Simulation summary

Compound	Case	Functional	Remark	Net spin moment (charge 0) [μB]
m-ZrO2	Sr_{Zr}-F_{i} pair	HSE06	Sr_Zr–F_i(0) can rearrange into a lower defect; the host may rearrange around Sr_Zr–F_i(0); Sr_Zr–F_i can rearrange into a lower defect	1